Calculated properties

## tetragonal RuSi2 [P4/mmm, no. 123]
DFT-PBEsol results
remark: without LO-TO splitting
highest Γ-point phonon frequency: 565 cm-1

## cubic Cu4PtTi [F-43m, no. 216], sheared by +3% between the [110] and [001] axes
PET-OMat-S (machine-learned potential) results
remark: without LO-TO splitting
highest Γ-point phonon frequency: 377 cm-1

## rhombohedral Cd3Se4Zn [R3m, no. 160], at a pressure of 1 GPa
DFT-PBEsol results
remark: without LO-TO splitting
highest Γ-point phonon frequency: 226 cm-1

## RbCaH2F [P4/mmm], +1.6% uniaxial strain along [100], other dimensions held
DFT-r2SCAN results
remark: without LO-TO splitting
highest Γ-point phonon frequency: 1146 cm-1

## monoclinic Bi3GaIn2 [Cm, no. 8]
DFT-r2SCAN results
remark: without LO-TO splitting
highest Γ-point phonon frequency: 116 cm-1

## tetragonal NiTa2W [P4/mmm, no. 123]
DFT-r2SCAN results
remark: without LO-TO splitting
highest Γ-point phonon frequency: 205 cm-1

## BiO2 [C2/c], +3% uniaxial strain along [001]
r2SCAN+D4 results
remark: without LO-TO splitting
highest Γ-point phonon frequency: 670 cm-1

## tetragonal AgInS2, sheared by +1.5% between the [100] and [001] axes
DFT-PBEsol results
remark: without LO-TO splitting
highest Γ-point phonon frequency: 313 cm-1

## cubic NNi3Sn [Pm-3m, no. 221], biaxially strained by +3% in the (111) plane
vdW-DF3-opt2 results
remark: without LO-TO splitting
highest Γ-point phonon frequency: 465 cm-1

## chalcopyrite CdSb2Sn, (100) in-plane biaxial strain of +2.4%, no out-of-plane cell relaxation
DFT-r2SCAN results
remark: without LO-TO splitting
highest Γ-point phonon frequency: 168 cm-1

## monoclinic C3SSe2Y6 [C2/m, no. 12], biaxially strained by +0.5% in the (001) plane
DFT-PBEsol results
remark: without LO-TO splitting
highest Γ-point phonon frequency: 450 cm-1

## tetragonal AgCuSe4SiZn [I-4, no. 82], (100) in-plane biaxial strain of +1%, no out-of-plane cell relaxation
DFT-HSE06 results
remark: without LO-TO splitting
highest Γ-point phonon frequency: 409 cm-1